- Al₂Ru (Fddd), under biaxial strain of +1% in the (100) plane: MACE-MPA-0 (machine-learned potential) wavenumber of the lowest-lying optical phonon at the Brillouin zone centre (negative if imaginary) 122.3 1/cm
- Sr₂CN₂BrI (Cm): DFT-PBEsol bulk modulus K 28 GPa
- ZrAu2 (I4/mmm): PET-OMAD-S (machine-learned potential) bulk modulus K 153 GPa
- CaSr₂Te₃ (P3̄m1): DFT (r2SCAN) bulk modulus K 37 GPa
- CdSbP (C2), ε_[100] = +1.5%, uniaxial: DFT-PBEsol wavenumber of the lowest-lying optical phonon at the Brillouin zone centre (negative if imaginary) 45.81 1/cm
- ordered Sc₀.₂₅Al₀.₇₅N (Amm2), ε_[010] = -0.8%, uniaxial: mBJ theoretical energy gap 4.2 eV
- RhSrKF₆ (P312): DFT-PBEsol elastic modulus C33 58.30 GPa, elastic modulus C44 30.17 GPa, Poisson's ratio (Voigt–Reuss–Hill average) 0.344, longitudinal acoustic velocity (polycrystalline average) 4.553 km/s, v_t (polycrystal) 2.218 km/s, Debye temperature derived from elastic moduli 292.2 K
- PtTe₅ (Cmmm): r2SCAN+rVV10 average volume per atom 30 Å^3/atom
- InAlSc₂O₆ (P2₁/c): MACE-MPA-0+D3(BJ) (machine-learned potential) formation enthalpy -3.1 eV/atom
- TiBa₃Se₅ (I4/mcm): MACE-MPA-0+D3(BJ) (machine-learned potential) average volume per atom 30 Å^3/atom
- Au2InGaTe4 (I-42m): HISS average volume per atom 31 Å^3/atom
- Al₁₀TiW (P312): PET-OMat-S (machine-learned potential) bulk modulus K 106 GPa